Simulation summary

* EuPdH3 in No. 221: r2SCAN meta-GGA Fermi-level DOS projected onto Eu 5d orbitals (per eV per Eu atom) 0.24, Fermi-level DOS projected onto Eu 4f orbitals (per eV per Eu atom) 0.67, Fermi-level DOS projected onto Pd 4d orbitals (per eV per Pd atom) 0.19, Fermi-level DOS projected onto H 1s orbitals (per eV per H atom) 0.044
* CsPCl6 in No. 166: HSE06 hybrid DFT calculated minimum direct band gap 2.86 eV, calculated electronic band gap Eg with SOC included 2.78 eV
* SrCaPd2Zn2 in No. 164: r2SCAN meta-GGA interband ε2 at 0.5 eV 43, interband ε2 at 0.75 eV 23, interband ε2 at 1 eV 8.7, interband ε2 at 1.25 eV 14, interband ε2 at 1.5 eV 19, interband ε2 at 2 eV 10
* SrFeC in No. 129: r2SCAN+rVV10 net spin moment 0.00 μB per atom
* NaPb2IO6 in P21/c: r2SCAN meta-GGA cell volume per atom 14.1 A^3/atom
* Rb2Ce2CdSe6 in No. 12: r2SCAN+rVV10 band center ε_4d − E_VBM of occupied Cd states -7.54 eV, Se 4p electron count per atom (filled states) 4.7, band center ε_4p − E_VBM of occupied Se states -1.21 eV
* La3Y2ScTe6 in No. 12: r2SCAN+rVV10 formation enthalpy -1.65 eV/atom
* FrBi(SeO4)2 in No. 148: r2SCAN meta-GGA band gap Eg neglecting spin-orbit coupling (r2SCAN) 3.83 eV